DFT results

- cleavage of the Al–N bond by aqueous OH⁻ in the AlF<sub>2</sub>(H<sub>2</sub>O)-NHAl(OH)<sub>2</sub>(H<sub>2</sub>O) cluster model of AlN, extra explicit H2O: 3, etchant: 1 mol/L, reaction type: hydrolysis: ωB97M-V/SMD//B3LYP-D4 (remark: this method missed its lab check; includes the metal's uptake of water; the metal may hold too few waters; forms with a further bridge, which can be much lower, were left out) reactant-complex free energy at 25 °C, referenced to the free reactants -55.6 kJ/mol, free energy barrier to Al–N bond breaking measured from the isolated reactants at 25 °C -16.0 kJ/mol, Gibbs energy ΔG of the post-reactive complex relative to the reactants at infinite separation (25 °C) -94.0 kJ/mol